When monoclinic Al₂TaNbO₈ [Cm] is calculated with DFT-PBEsol, the lowest zone-center optical phonon frequency (negative if imaginary) is 106.5 cm^-1.
When tetragonal hafnium germanate (HfGeO₄) [I4₁md] (constrained to the HfSnO₄ lattice) is calculated with DFT-PBE, the lowest zone-center optical phonon frequency (negative if imaginary) is -167.9 cm^-1.
When a sheet of PbCl2 (on the lattice of PbBr2) is calculated with PET-OMAD-S (machine-learned potential), the lowest zone-center optical phonon frequency (negative if imaginary) is 76.91 cm^-1.
In the lab, unstrained TiO2 (anatase, I41/amd) shows an electronic permittivity of 6.25 (at 600 nm), a refractive index of 2.55 (in air) and a size of the birefringence of 0.073 (at 589 nm, uniaxial negative). When anatase TiO2 [I41/amd] (-1% biaxial strain in the (001) plane) is calculated with DFT-PBEsol, the lowest zone-center optical phonon frequency (negative if imaginary) is 155.5 cm^-1, the average high-frequency dielectric constant is 6.672, the orientationally averaged refractive index in the long-wavelength limit is 2.583 and the birefringence (n_e − n_o) is -0.121.
When trigonal B₂AlP₂As [P3m1] (uniaxial strain ε = +1.2% along [0001]) is calculated with PBE+D3, the lowest zone-center optical phonon frequency (negative if imaginary) is 106.8 cm^-1.
We ran MACE-MPA-0 (machine-learned potential) on Mg5S4Se [Cm] and found that its lowest zone-center optical phonon frequency (negative if imaginary) is 70.56 cm^-1.
When tetragonal titanium orthosilicate (TiSiO₄) [I4₁md] is calculated with SevenNet-l3i5 (machine-learned potential), the lowest zone-center optical phonon frequency (negative if imaginary) is 122.4 cm^-1.
When SiO2 (amorphous) at ambient pressure is measured, the electronic permittivity is 2.13 (293 K, square of refractive index). When stishovite (silica) (at 12 GPa) is calculated with DFT-PBE, the lowest zone-center optical phonon frequency (negative if imaginary) is 208.2 cm^-1 and the average high-frequency dielectric constant is 3.413.
We ran PET-OMat-S (machine-learned potential) on monoclinic Al₄P₃As [Cm] and found that its lowest zone-center optical phonon frequency (negative if imaginary) is 85.91 cm^-1.
When trigonal copper gallium oxide (CuGaO₂) [P3m1] is calculated with DFT (LDA), the lowest zone-center optical phonon frequency (negative if imaginary) is 43.86 cm^-1.
We ran PET-OMAD-S (machine-learned potential) on MgBi [P-6m2] and found that its lowest zone-center optical phonon frequency (negative if imaginary) is 121.9 cm^-1.
When tetragonal BaTi₃O₆ [P4/mmm] is calculated with MACE-MPA-0 (machine-learned potential), the lowest zone-center optical phonon frequency (negative if imaginary) is -186.3 cm^-1.
We ran DFT (LDA) on hcp Rh [P63/mmc] and found that its lowest zone-center optical phonon frequency (negative if imaginary) is 162.4 cm^-1.
When tetragonal SiGe₅ [I-4m2] (at 4.5 GPa) is calculated with Tersoff (force field), the lowest zone-center optical phonon frequency (negative if imaginary) is 130.2 cm^-1.
When K2NaCl3 [P-3m1] (+1.2% biaxial strain in the (0001) plane) is calculated with DFT-PBE, the lowest zone-center optical phonon frequency (negative if imaginary) is 68.48 cm^-1, the average high-frequency dielectric constant is 2.351, the orientationally averaged refractive index in the long-wavelength limit is 1.533 and the birefringence (n_e − n_o) is 0.000.
We ran DFT-PBE on half-Heusler LuNiBi and found that its lowest zone-center optical phonon frequency (negative if imaginary) is 124.4 cm^-1.
When monoclinic Sn₂HfGeP₄ [Cm] is calculated with PET-OMAD-S (machine-learned potential), the lowest zone-center optical phonon frequency (negative if imaginary) is -61.90 cm^-1.
We ran DFT-PBEsol on hexagonal InGaAlSb₃ [P6₃mc] and found that its lowest zone-center optical phonon frequency (negative if imaginary) is 23.84 cm^-1.
We ran DFT-r2SCAN on trigonal CdHgSSe [P3m1] and found that its lowest zone-center optical phonon frequency (negative if imaginary) is 25.46 cm^-1.
We ran MACE-MPA-0 (machine-learned potential) on hexagonal ZnGa₂GeO₆ [P-6m2] and found that its lowest zone-center optical phonon frequency (negative if imaginary) is 65.92 cm^-1.
We ran SCC-DFTB (tight binding) on hexagonal diamond Si [P63/mmc] (+3.6% biaxial strain in the (0001) plane) and found that its lowest zone-center optical phonon frequency (negative if imaginary) is 127.2 cm^-1.
We ran revPBE on cubic Li₃In [Fm-3m] (constrained to the Li₃Hg lattice) and found that its lowest zone-center optical phonon frequency (negative if imaginary) is 236.8 cm^-1.
When tetragonal RuAl₂ [I4/mmm] is calculated with MACE-MPA-0 (machine-learned potential), the lowest zone-center optical phonon frequency (negative if imaginary) is 228.5 cm^-1.
We ran DFT-PBEsol on orthorhombic K₂BiNbO₆ [Pmm2] and found that its lowest zone-center optical phonon frequency (negative if imaginary) is -169.4 cm^-1.